DFT results

ordered Sc$_{0.25}$In$_{0.75}$N (P3m1, no. 156), +1.6% biaxial strain parallel to (0001), zero out-of-plane strain
functional: HSE
calculated E$_g$^dir: 1.483 eV

Cd$_3$Hg$_3$SSe$_5$ (P3m1, no. 156)
functional: HSEsol
calculated VBM–CBM gap: 0.34 eV

C$_5$Fe$_9$Ni$_3$ (P-62m, no. 189)
functional: GGA-PBE
E$_{form}$: 0.18 eV atom⁻¹

2H-GaP, (10-10) biaxial strain, ε = +2%
functional: r²SCAN
strain energy E$_s$: 9.554 meV atom⁻¹
mean in-plane stress σ$_∥$ (positive = tensile): 3.682 GPa

AlAs$_2$Ga$_2$P (C2, no. 5)
functional: GGA-PBEsol
minimum first-shell distance around As: 2.441 Å
maximum first-shell bond length around arsenic: 2.454 Å

KNaH2Te2 (Pm), +2.4% uniaxial strain along [010]
functional: GGA-PBE
effective mass of electrons: 0.32 m_0

PTi (Fm-3m, no. 225), initial structure: C2/m
functional: AM05
remark: doubtful: it includes the strain energy of another functional's geometry
total energy with respect to the P63/mmc structure: -41.97 meV atom⁻¹

FeGa$_4$La$_2$Ni (Amm2, no. 38)
functional: vdW-DF-C09
mean density of states in a window of roughly ±0.2 eV centred on E$_F$: 0.754 states/eV per atom
spin polarisation near the Fermi level: -9.97 %
largest single-site spin moment (m$_{max}$): 1.955 μB

ordered BaZr$_{0.5}$Ti$_{0.5}$O$_3$ (Pmm2, no. 25), under 9 GPa pressure
functional: GGA-PBE
length of lattice vector a: 4.069 Å
cell length b: 8.048 Å
c: 4.107 Å
calculated density: 6.293 g/cm³
mean NN distance: 2.127 Å
minimum first-shell distance around O: 1.839 Å

Lu4IrAuAg2 (R-3m), -1.2% uniaxial strain along [0001]
functional: revPBE
mean atomic volume: 21.6 Å3/atom

chalcopyrite N$_2$NaP, -2.4% biaxial strain parallel to (001), zero out-of-plane strain
functional: PBE0@PBE
calculated VBM–CBM gap: 6.91 eV

B5AsSb4 (R3m)
functional: PET-OMAD-S (machine-learned potential)
remark: without LO-TO splitting
highest-frequency Γ mode without LO–TO splitting: 648 1/cm

Y3Si6N11 (P4bm)
functional: r²SCAN
harmonic mean of the directional hole effective masses: 1.574 m_0

SnSSe (P-3m1), -0.8% biaxial strain in the (0001) plane
functional: vdW-DF-cx
strain energy E$_s$: 1.158 meV atom⁻¹
mean in-plane stress σ$_∥$ (positive = tensile): -0.969 GPa

ZnHgBr4, sheet
functional: PBE+D4
electron affinity χ: 4.78 eV

Hf$_3$N$_6$Ti$_2$Zr (P-1, no. 2)
functional: r²SCAN
mean atomic volume: 11.0 Å3/atom

ordered W$_{0.75}$Mo$_{0.25}$O$_3$ (Pmm2, no. 25), (001) biaxial strain, ε = +1.6%
functional: GGA-PBEsol
softest optical mode frequency at q = 0 (negative if unstable): -293.7 1/cm

Cd$_6$S$_3$SeTe$_2$ (Pmm2, no. 25)
functional: MACE-MPA-0 (machine-learned potential)
E$_{form}$: -0.57 eV atom⁻¹

ordered Cd$_{0.75}$Hg$_{0.25}$Se (P3m1, no. 156)
functional: r²SCAN
softest optical mode frequency at q = 0 (negative if unstable): 21.11 1/cm

In$_3$N$_8$V$_3$ (Pm, no. 6), (001) biaxial strain, ε = +2.4%
functional: GGA-PBE
remark: doubtful
effective mass of electrons: 1.25 m_0

ordered In$_{0.5}$Ga$_{0.5}$N (I-42d, no. 122)
functional: GGA-PBEsol
remark: doubtful: it includes the strain energy of another functional's geometry
total energy with respect to the R-3m structure: -291.4 meV atom⁻¹

AuPt (Pm-3m, no. 221)
functional: PET-MAD-S 1.6 (machine-learned potential)
mean atomic volume: 16.6 Å3/atom

Na$_2$O$_3$Si (Cmc2$_1$, no. 36), (010) biaxial strain, ε = +1.2%
functional: GLLB-SC
effective mass of electrons: 0.55 m_0

InScZnO4 (R3m), on the lattice of InGaZnO4
functional: r2SCAN+rVV10
harmonic mean of the directional hole effective masses: 1.698 m_0